Calculated properties

crystal; case; method; remark; result
bare NiAl(110); "S atom (in OS; bonded to O, and to Ni and Al of the surface) of reacted SOCl2 (split into OS (on Al and Ni) and 2 × Cl (on Al and Ni)), coverage 1.08 per nm²"; r2SCAN+rVV10; other products may be lower; "sulfur–oxygen bond length 1.65 angstrom; adsorbate–surface S–Ni bond length 2.17 angstrom; adsorbate–surface S–Al bond length 2.35 angstrom; Δz above the uppermost heavy atom of the adsorbate-free surface 1.7 angstrom"
Ru(0001), with a quarter layer of O in hcp hollows (2×2); "S atom (in OS; bonded to O, and to 2 Ru of the surface) of reacted SOCl2 (split into OS (on Ru) and 2 × Cl (on Ru)), coverage 0.99 per nm²"; r2SCAN+rVV10; other products may be lower; "sulfur–oxygen bond length 1.59 angstrom; smallest r(S–Ru) to a substrate atom 2.29 angstrom; maximum S–Ru bond distance to the substrate 2.30 angstrom; Δz above the uppermost heavy atom of the adsorbate-free surface 0.8 angstrom"